Crystal; Symmetry; System; Functional; Remark; Isotropic component of the aluminum-27 hyperfine interaction [MHz]; Axial part b of the aluminum-27 hyperfine interaction (A∥ = A_iso + 2b) [MHz]
α-Al₂O₃; No. 167; antimony substitutional on aluminum, charge -1, spin 1/2, about C3 symmetry, nucleus: Al with 6 O at 1.90 to 1.94 Å, 3.13 Å from the atom with the most spin; hybrid DFT (HSE06); the isotropic part lacks core polarization; -4.57; 0.52
wurtzite AlN; No. 186; arsenic substitutional on nitrogen, charge +1, spin 1/2, about C3v symmetry, nucleus: Al with 3 N at 1.85 to 1.86 Å and 1 As at 2.47 Å, 2.47 Å from the atom with the most spin; r2SCAN on HSE06 geometries; the isotropic part lacks core polarization; -27.7; 8.11